Computed values

TaMn2Te3 (P2_1/m, #11)
functional: r²SCAN+rVV10
exfoliation energy: 21.2 meV/Å²
exfoliation energy: 78 meV/atom
layer states at Fermi level: 0.21 per eV per atom
layer band overlap: 0.05 eV
layer work function: 4.38 eV